PBEsol run on Si: the Si(001) surface with 1 B, 1 Cl and 4 H added, structure 0e9c39 finished: energy relative to the initial configuration = -4.10 eV